DFT (r2SCAN) gives a neutral Cs-site vacancy in orthorhombic CsGaP (Immm) (30 atoms/cell) a density of states within about 0.4 eV of the Fermi level of 0.208 states/eV per atom. DFT (LDA) gives a neutral Au-site vacancy in tetragonal Mg4AuCu (I422) (48 atoms/cell) a density of states within about 0.4 eV of the Fermi level of 0.376 states/eV per atom. DFT (PBEsol) gives a substitutional Nb impurity at the Ta site in tetragonal TaNi6Zn (P4/mmm) (1-in-4 replacement) a density of states within about 0.4 eV of the Fermi level of 0.840 states/eV per atom. AM05 gives a neutral Cu-on-Rh antisite (site 1 of 3) in Rh3Ni3Cu2Al8 (P4/mmm) (32-atom cell) a density of states within about 0.4 eV of the Fermi level of 0.350 states/eV per atom. DFT (PBEsol) gives trigonal RhCu2Al3 (P-3m1) a density of states within about 0.4 eV of the Fermi level of 0.252 states/eV per atom. HISS predicts that a neutral Ti-on-Zr antisite (site 2 of 2) in orthorhombic Zr2Ti3NbN6 (Pmm2) (48 atoms/cell) has a density of states within about 0.4 eV of the Fermi level of 0.320 states/eV per atom. DFT (r2SCAN) gives Au substituting for Fe in FeNi5 (Amm2) (1 in 6) a density of states within about 0.4 eV of the Fermi level of 1.063 states/eV per atom, a spin polarisation near the Fermi level of -71.87 %, a net spin moment of the cell of 35.5 μB and a largest spin moment on one atom of 3.078 μB. optB86b-vdW predicts that a neutral Ga-on-Au antisite in orthorhombic ZrAuGaSn (Pmmm) (32 atoms/cell) has a density of states within about 0.4 eV of the Fermi level of 0.438 states/eV per atom. DFT (PBEsol) gives a substitutional Sc impurity at the Ca site in tetragonal Ca4GeP (P4/mmm) (1-in-16 replacement) a density of states within about 0.4 eV of the Fermi level of 0.467 states/eV per atom. optB86b-vdW gives a sheet of TaW2S4Se2 a density of states within about 0.4 eV of the Fermi level of 0.344 states/eV per atom. DFT (PBEsol) predicts that a neutral Mg-site vacancy (12-fold site) in hexagonal CaMg6Cu6 (P6/mmm) (39 atoms/cell) has a density of states within about 0.4 eV of the Fermi level of 0.406 states/eV per atom. DFT (LDA) gives rhombohedral Sc8C3Se3O (R-3m) a density of states within about 0.4 eV of the Fermi level of 0.419 states/eV per atom.